Calculated properties

Compound  Space group  Case  Theory  Remark  Formation energy (E_F = E_g/2) [eV]
ZrO2  Pca21  Dy on Zr's site, in the growth that favours it most  r2SCAN with HSE06 band edges  -  -0.13
BaSr2AlO4F  I4/mcm  V_Sr center, in the growth that favours it most  r2SCAN with HSE06 band edges  further charges may be stable  -0.82